Simulation summary

crystal	symmetry	system	theory	result	measured
fluorite-type LuH2	Fm-3m	-	DFT (r2SCAN)	unit-cell parameter a 4.993 Å; mass density 9.445 g/cm3; avg. NN distance rNN 2.162 Å; minimum distance from Lu to its nearest neighbors 2.162 Å; largest Lu–ligand distance in the first coordination shell 2.162 Å	a = 5.034 Å (fluorite, 298 K), density 9.22 g/cm³ (fluorite)
K2Hg2BiSb	P-6m2	at 2 gigapascals	DFT-PBEsol	unit-cell parameter a 4.841 Å; unit cell dimension c 9.321 Å; mass density 7.112 g/cm3; avg. NN distance rNN 3.065 Å; minimum distance from Sb to its nearest neighbors 2.795 Å; largest Sb–ligand distance in the first coordination shell 2.795 Å	-